DFT results

At the B3LYP-D4/C-PCM with 12 explicit outer waters level, [NbOF₄(OH)]2- in aqueous media (geometry: octahedral, multiplicity: 1) shows a Nb–F bond length (avg.) of 2.017 Å, a ⟨r(Nb–O_oxo)⟩ of 1.766 Å, an average niobium–hydroxide bond distance of 1.986 Å, a number of solute–outer water hydrogen bonds with the solute as donor of 1 and a number of H-bonds accepted from outer-shell waters of 8.

According to B3LYP-D4/C-PCM with 12 explicit outer waters, NbF₅(OH)⁻ (aq) (geometry: octahedral, multiplicity: 1) has a Nb–F bond length (avg.) of 1.958 Å, an average niobium–hydroxide bond distance of 1.815 Å, a number of solute–outer water hydrogen bonds with the solute as donor of 1 and a number of H-bonds accepted from outer-shell waters of 5.